When the ligand transfer O* + CCl4 → O-CCl3* + Cl*, which hands Cl to a top Ni atom (originally bonded to 5 O) on (100)-oriented NiO with a clean surface (1.38 nm^2 surface supercell) is calculated with rev-vdW-DF2//r2SCAN+rVV10 (remark: not checked against measurements; other bonds change too), the reaction energy referenced to the separated reactants is -2.68 eV.